F on O's site in amorphous In-Ga-Zn oxide (In:Ga:Zn = 2:2:1), at an O site originally bonded to Ga at 1.88 Å, Ga at 1.93 Å, In at 2.13 Å by HSE06 hybrid DFT (remark: a learned potential made the glass; not checked against measurements; one site in one model) → (+1/−1) charge transition level below the CBM -0.62 eV
reaction MoHCp(CO)3* + H* → MoCp(CO)3* + H2* on Mo(110) by r2SCAN+rVV10//rev-vdW-DF2 (remark: this method puts whole depositions too far uphill) → reaction energy with each species adsorbed separately -0.07 eV
tetragonal Ni$_{2}$B (I4/mcm), r2SCAN structure by LAK + Boltzmann transport with a constant relaxation time (remark: the same calculation in r2SCAN missed its lab check on Hall coefficients for a constant mean free path) → ordinary R$_{H}$ (B ∥ a, B → 0, 295 K) 1.28 ×10⁻¹⁰ m³/C, weak-field ordinary Hall constant at 295 K for a c-axis field (positive if hole-like) -0.602 ×10⁻¹⁰ m³/C, directionally averaged low-field Hall coefficient R$_{0}$ at T = 295 K 0.650 ×10⁻¹⁰ m³/C
2×1 reconstruction of the clean Ge(001) surface, reaction SiH2Cl2(g) → SiHCl2* + H* (dissociative adsorption) at neighbouring atoms of two dimers in one row (bare Ge and bare Ge), 2.56 nm² cell by HSE06-D3(BJ)//r2SCAN+rVV10 (remark: not checked against measurements) → adsorption energy of the reactant before it reacts (negative values mean binding) -0.71 eV, reaction energy relative to the separated reactants -1.57 eV
O at the coincidence interface of Cu(111) with two sheets of graphene, one solute atom per 0.66 nm², matched at 12:13 surface cells, rotated by 16.1°, graphene strained by -1.5% and -1.5% by RPBE+D4 (remark: the same calculation in r2SCAN missed its lab check; an idealized interface, with no sites tried inside the graphene) → Δ(2γ_int) per solute atom in the Rice-Wang model, solute on the Cu fracture surface (negative = embrittling) -0.31 eV
gas-phase reaction SiMe3(NC4H8) → SiMe2(NC4H8) + Me, NC4H8: pyrrolidino by a collision-limit estimate on r2SCAN-D4//PBE0-D3(BJ) (remark: not checked against measurements) → maximum possible log10 k∞ at 200 °C, k∞ in s⁻¹ -19.7, maximum possible log10 k∞ at 300 °C, k∞ in s⁻¹ -13.1, maximum possible log10 k∞ at 400 °C, k∞ in s⁻¹ -8.4
gas-phase ligand exchange Ir(hfac)(CO)2 + AlH3 → IrH(CO)2 + AlH2(hfac), hfac: hexafluoroacetylacetonate by transition-state theory with Eckart tunneling on r2SCAN-D4//ωB97X-D3(BJ) (remark: not checked against measurements; overstated, as the saddle lies below the reactants; the pair may be trapped as a complex) → common logarithm of the high-pressure limiting rate coefficient in cm³ molecule⁻¹ s⁻¹ at 100 °C -10.3, common logarithm of the high-pressure limiting rate coefficient in cm³ molecule⁻¹ s⁻¹ at 200 °C -10.9, common logarithm of the high-pressure limiting rate coefficient in cm³ molecule⁻¹ s⁻¹ at 300 °C -11.3, common logarithm of the high-pressure limiting rate coefficient in cm³ molecule⁻¹ s⁻¹ at 400 °C -11.6
amorphous InGaZnO_x (In/Ga/Zn molar ratio 1/2/1), O atom (bonded to 1 In and 2 Ga; to 1 In and 3 Ga without the defect; 2.55 Å from the defect) at interstitial H (charge -1; as H on metal; nearest metals Zn at 1.6 Å, Ga at 1.8 Å, In at 3.1 Å, Ga at 3.2 Å and Ga at 3.2 Å) by HSE06 on r2SCAN geometries (remark: such values missed their lab check; a learned potential made the glass; usually not the lowest form at this charge) → C_Q(¹⁷O) 4.51 MHz